Computed values

## ThPtGa in P-62m
DFT-r2SCAN results
net magnetic moment μ: 0.0 μB/atom

## RbAuSe in Cmcm, orthorhombic
r2SCAN+rVV10 results
net magnetic moment μ: 0.0 μB/atom

## SmPt3H3 in P6_3/mmc, hexagonal
HSE06+D3 results
remark: 4f moments left out
net magnetic moment μ: 0.0 μB/atom

## Ga8BiAs7 in F-43m, cubic
DFT-r2SCAN results
net magnetic moment μ: 0.0 μB/atom

## WAs14O24 in P1, triclinic
DFT-HSE06 results
net magnetic moment μ: 0.0 μB/atom

## YSc4O in Cmcm, orthorhombic
DFT-r2SCAN results
net magnetic moment μ: 0.0 μB/atom

## LaTaN3 in C2/m, monoclinic
DFT-r2SCAN results
net magnetic moment μ: 0.0 μB/atom

## double perovskite La2ZnIrO6
DFT-r2SCAN results
remark: the magnetic order is undecided
net magnetic moment μ: 0.1 μB/atom

## AgCuInGaTe4 in I-4, tetragonal
HSE06+D3 results
net magnetic moment μ: 0.0 μB/atom

## K2TiHF7 in P2_1/m, monoclinic
r2SCAN+U+rVV10 results
net magnetic moment μ: 0.0 μB/atom

## Fe3CoGa in Cm
DFT-r2SCAN results
net magnetic moment μ: 1.9 μB/atom

## TiTc2Sb in Fm-3m, cubic
r2SCAN+rVV10 results
net magnetic moment μ: 0.0 μB/atom

## Mg2Co5B4 in Fmmm, orthorhombic
DFT-r2SCAN results
remark: the magnetic order is undecided
net magnetic moment μ: 0.1 μB/atom

## CsCuAu2S2 in C2/m, monoclinic
DFT-HSE06 results
net magnetic moment μ: 0.0 μB/atom

## ScSBr in Pmmn, orthorhombic
DFT-r2SCAN results
net magnetic moment μ: 0.0 μB/atom

## La2Pd2Al in C2/c
DFT-r2SCAN results
net magnetic moment μ: 0.0 μB/atom

## PS2 in P21
r2SCAN+rVV10 results
net magnetic moment μ: 0.0 μB/atom

## Ca3V2O8 (calcium orthovanadate) in C2/m, monoclinic
DFT-r2SCAN results
net magnetic moment μ: 0.0 μB/atom

## Ni4CuAl3 in Cmmm
DFT-r2SCAN results
net magnetic moment μ: 0.0 μB/atom

## Hf3TaRu4 in P4/mmm, tetragonal
DFT-r2SCAN results
net magnetic moment μ: 0.0 μB/atom

## Zr2NbC2 in C2/m, monoclinic
DFT-r2SCAN results
net magnetic moment μ: 0.0 μB/atom

## MgSnO3 in R3c
r2SCAN+rVV10 results
net magnetic moment μ: 0.0 μB/atom

## scheelite-type rubidium perrhenate
DFT-HSE06 results
net magnetic moment μ: 0.0 μB/atom

## MgCrTi(PO4)3 in R3c, rhombohedral
r2SCAN+U results
remark: the magnetic order is undecided
net magnetic moment μ: 0.2 μB/atom